First-principles data

Within PBEsol, a Zn-for-Al substitution (ZnAl) in CaCuAl (space group P31m) (1-in-9 replacement) is found to have a DOS within ~0.4 eV of E_F of 0.551 states/eV per atom.
Within N12, Zr4FeGa (space group P4/mcc) (remark: doubtful: it includes the strain energy of another functional's geometry) is found to have an enthalpy of formation of -0.34 eV atom⁻¹.
A Na-for-Li substitution (NaLi) in Li2Cu2TeO6 (space group C2/m) (1-in-8 replacement) was studied in HISS, where its calculated largest E_g near the Fermi energy equals 4.945 eV, its calculated occupied-unoccupied gap equals 4.945 eV, its M_tot per cell equals 0.000 μB and its max. atomic spin moment m_s equals 0.777 μB.
Within r2SCAN, a Pb-for-Si substitution (PbSi) in CsCl-type ruthenium monosilicide (space group Pm-3m) (1-in-16 replacement) is found to have a DOS within ~0.4 eV of E_F of 0.175 states/eV per atom.
In2Sb2Se3Te3 (space group P1) was studied in HSE06+D3(BJ) (remark: doubtful: it includes the strain energy of another functional's geometry), where its enthalpy of formation equals -0.28 eV atom⁻¹.
a Ti8Si(100) slab (space group I4/mmm) (4.3-Å-thick slab) was studied in PET-OMat-S (machine-learned potential), where its surface energy σ equals 1.85 J/m^2.
Within BEEF-vdW, a Pb-for-Ag substitution (PbAg) in a sheet of Ag2HfCl6 (1-in-8 replacement) (remark: doubtful: it includes the strain energy of another functional's geometry) is found to have a substitution energy of 0.32 eV.
A Cl-for-Se substitution (ClSe) in TiSn3S6Se2 (space group R-3m) (1-in-4 replacement) was studied in r2SCAN, where its substitution energy equals -0.84 eV.